crystal	space group	case	method	remark	result
Al3C	R-3m	-	r²SCAN	metallic, and in good metals electrons carry most of the heat	electronic thermal conductivity from the Wiedemann–Franz law at 300 K 76 W/m-K; ratio of bulk modulus to shear modulus 1.74; longitudinal speed of sound 8.67 km/s; sound velocity v_T (shear mode) 4.94 km/s; Debye sound velocity v_D 5.49 km/s; Debye temperature 690 K; lower limit of lattice thermal conductivity 1.8 W/m-K
Cu₂ZrAs₂	P3̄m1	-	r²SCAN	-	occupation n_4d per Zr atom 3.0; DOS-weighted average of E − E_F over occupied Zr 4d states -3.40 eV; occupation n_3d per Cu atom 9.7; DOS-weighted average of E − E_F over occupied Cu 3d states -3.58 eV; occupation n_4s per As atom 1.6; DOS-weighted average of E − E_F over occupied As 4s states -12.28 eV
NiCo	Pmma	-	r²SCAN	-	colour parameter L* 87; CIE a* -1; b* (CIELAB color) 2; chroma in the CIE L*a*b* colour space 2
Al₃Ho₂Ge₄	Cmce	-	r²SCAN	-	average interband contribution to Im(ε) in the 800–2500 nm range 42
TaIn₂Cl₆	I4/mmm	-	HSE	-	calculated band gap 1.2 eV
Pd₄NiCa₂Ge₃	P4̄m2	-	r²SCAN	-	mean atomic volume 18 A^3/atom
Ag₄Br₅Cl₂	P1̄	-	r2SCAN+rVV10	-	density of states at the Fermi level 0.46 per eV per atom
CdSnSb2	I-42d	-	r2SCAN+rVV10	-	interband contribution to ε_2 at 0.5 eV 2.7; interband contribution to ε_2 at 0.75 eV 3.2; interband contribution to ε_2 at 1 eV 4.5; interband contribution to ε_2 at 1.25 eV 10; interband contribution to ε_2 at 1.5 eV 18; interband contribution to ε_2 at 2 eV 10
La2NiAu3Sn4	P-4m2	119Sn Mössbauer spectrum	r²SCAN	-	mean isomer shift δ with respect to CaSnO₃ or SnO₂ 1.86 mm/s
TiMnPt14	P4/mmm	-	r²SCAN	-	density of states at the Fermi level with spin-orbit coupling 1.05 per eV per atom; binding energy per atom relative to free atoms (SOC included) 5.36 eV atom⁻¹
In₂S₅	C2/c	-	r2SCAN+rVV10	-	first-neighbor distance r(S–S) 2.05 angstrom; In–S nearest-neighbor distance 2.43 angstrom
FeBi₂₅O₃₉	P1	-	r2SCAN+U	-	depth of the other spin channel's band edge below the valence band maximum 0.04 eV; opposite-spin conduction band edge above the CBM 0.05 eV
Cr₄CdMgSe₈	F4̄3m	-	r²SCAN	-	T_Curie 158 K; mean-field ordering temperature 280 K; Curie-Weiss temperature θ_CW 280 K; spin wave (SW) bandwidth W_SW 74 meV; spin wave stiffness D 70 meV Å²; exchange stiffness coefficient 1.1 pJ/m
AlSr₂GeP	P2₁/m	-	r2SCAN with spin–orbit coupling	-	spin splitting of the valence band 0.00 meV; spin-splitting parameter α of the valence band 0.00 eV Å; CB spin splitting 0.00 meV; linear spin-splitting coefficient of the conduction band 0.00 eV Å
Ga₃Ti₄Zr₂C₃	C2/c	-	r²SCAN	-	average Zr Bader charge 1.66 e; average Ti Bader charge 1.50 e; average Ga Bader charge -1.01 e; average C Bader charge -2.09 e
Ba2In2Se5	Pbca	-	r2SCAN+rVV10 shifted to the HSE06 gap	-	calculated excess of the optical onset over the energy gap 0.14 eV; threshold energy for direct absorption of 10 per micrometer 3.25 eV; direct absorption coefficient at 589 nm 0.00 per μm; ideal solar cell efficiency for a 0.5 μm thick absorber with direct absorption only 12.5 %